formula; system; theory; remark; lg(kf/s⁻¹) at 200 °C, site-normalised, unit coverages; lg(kf/s⁻¹) at 300 °C, site-normalised, unit coverages; lg(kf/s⁻¹) at 400 °C, site-normalised, unit coverages; base-10 logarithm of the per-site reverse rate constant in s⁻¹ at 300 °C and unit coverages
the reaction Co(Me-amd)2* + H* → Co(Me-amd)* + HMe-amd* on Co/Si-terminated CoSi(100); HMe-amd: N,N'-dimethylacetamidine, Me-amd: N,N'-dimethylacetamidinate; harmonic transition-state theory on r²SCAN+rVV10//rev-vdW-DF2; "the same calculation in rev-vdW-DF2 missed its lab check on barriers; the energy of spin polarization is rev-vdW-DF2's; the barrier may be too low, as DFT didn't follow the whole path; the barrier may be far too high, as the path may not begin at the reactant's lowest pose; the slab's lower magnetic state isn't used"; -1.1; 1.4; 3.1; 5.5